1. ScTiFe2 (P4/mmm): r²SCAN+SOC magnetic moment 0.1 μB per atom
2. Fe4CoSn2 (R-3m, #166), at a pressure of 3 GPa: DFT (r2SCAN) magnetic moment 1.7 μB per atom
3. PbMn2SeTe2 (P3m1): MS2 (remark: not the ground state) magnetic moment 1.7 μB per atom
4. HfNi4P2 (P42/mnm, #136): DFT (PBE) magnetic moment 0.0 μB per atom